DFT results

| compound | symmetry | functional | result |
|---|---|---|---|
| Ba4Ti3O10 | Fmm2 | r2SCAN+rVV10 | density ρ 6.04 g/cm³; decomposition energy ΔEd (compound minus competing phases) 0 meV atom⁻¹; cohesion energy 6.50 eV per atom |
| CHfRh3 | Pm-3m, no. 221 | r2SCAN+rVV10 | density ρ 12.21 g/cm³; decomposition energy ΔEd (compound minus competing phases) 321 meV atom⁻¹; cohesion energy 6.74 eV per atom; DOS at the Fermi level 1.06 per eV per atom |
| Ga2GeN4Zn | Pmn21, no. 31 | r2SCAN+rVV10 | density ρ 6.14 g/cm³; decomposition energy ΔEd (compound minus competing phases) -2 meV atom⁻¹; cohesion energy 4.43 eV per atom |
| GeHf48Mg15N16 | Fmm2, no. 42 | r²SCAN | density ρ 10.88 g/cm³; decomposition energy ΔEd (compound minus competing phases) 101 meV atom⁻¹; cohesion energy 5.91 eV per atom; DOS at the Fermi level 0.54 per eV per atom |